{"formula": "amorphous SiO2 with 4.1 OH per nm²", "case": "reaction O-H* + O-Mg(C5H5)* → (O)2Mg* + CpH (later ligand exchange; following O-H* + MgCp2 → O-Mg(C5H5)* + CpH; the grafted Mg is bonded to one O and one OH of the surface), 1.45 nm² cell", "xc": "rev-vdW-DF2//r2SCAN+rVV10", "remark": "r2SCAN+rVV10 missed its lab check on barriers; one patch of a glass that a learned potential made", "activation barrier [eV]": 0.48, "reverse barrier from the adsorbed products [eV]": 0.38, "overall energy barrier including desorption (largest rise from any state to a later one) [eV]": 1.31}
{"formula": "Si(111) with a single hydrogen atom chemisorbed on each first-layer silicon atom", "case": "etch step (*Si)SiHCl2 + HF(g) → *SiH + SiHCl2F(g) (HF breaking the last Si-Si back bond), simulation cell of 1.15 nm²", "xc": "r2SCAN+rVV10", "remark": "this method missed its lab check on barriers", "ΔE‡ relative to the adsorbed reactants [eV]": 1.48, "transition-state energy relative to the separated reactants [eV]": 1.25, "reverse barrier from the adsorbed products [eV]": 2.57}